DFT results

At the GGA-PBE level, FeCs2Cl4 (I4/mmm, tetragonal) shows a net magnetic moment μ of 0.6 Bohr magnetons per atom.

At the GGA-PBEsol level, ZnGdPO (R-3m, rhombohedral) (ε = +1% along [1-100], all other strain components zero) shows a net magnetic moment μ of 1.7 Bohr magnetons per atom.